We ran DFT (r2SCAN) on the Al-Al pair (Al on Ru's site) in Ru in P63/mmc (96-site supercell) and found that its Al-Al distance (in the most stable configuration found) is 5.05 Å.

When gaseous [(AlBr3)2]⁻ (doublet, rearranged, anion of: aluminium tribromide dimer) is calculated with ωB97X-D3(BJ), the Al-Al distance is 2.736 Å and the shortest Al-Br distance is 2.279 Å.